Computed values

| Formula | Symmetry | System | Functional | Remark | Formation enthalpy [eV] |
|---|---|---|---|---|---|
| Mo1 S8 Ti2 W1 | Imm2, no. 44 | neutral W on the Ti site, 24-atom cell, from the pure elements | PET-OMAD-S (machine-learned potential) | doubtful: it includes the strain energy of another functional's geometry | 1.44 |
| B1 Y1 | R-3m, no. 166 | neutral vacant Y site, 28-atom cell, B-rich | MACE-MPA-0 (machine-learned potential) | - | 1.21 |
| Ga2 La5 Sn1 | I4/mcm, no. 140 | neutral Ga on the La site (14-fold site), 32-atom cell, from the pure elements | HSE | doubtful: it includes the strain energy of another functional's geometry | 0.54 |
| Al3 As5 In2 | Cm, no. 8 | neutral Al on the As site (site 3 of 5), 30-atom cell, from the pure elements | GGA-PBEsol | - | 3.28 |
| In2Ga2P3As | Pm | neutral Ga-on-P antisite (site 3 of 6), 32-atom cell, from the pure elements | GGA-PBEsol | doubtful | 1.94 |
| Ga7AlP7As | Cm | neutral P-on-Ga antisite (site 3 of 7), 32-atom cell, from the pure elements | r2SCAN+D3(BJ)-ATM | doubtful | 3.01 |
| Ba2 Cu1 Ge4 Pt3 | P-4m2, no. 115 | neutral Cu on the Pt site (4-fold site), 30-atom cell, from the pure elements | PET-OMat-S (machine-learned potential) | - | 0.99 |
| Al6BP7 | R3m | neutral P vacancy (site 4 of 7), 56-atom cell, from the pure elements | HSE | doubtful: it includes the strain energy of another functional's geometry | 4.32 |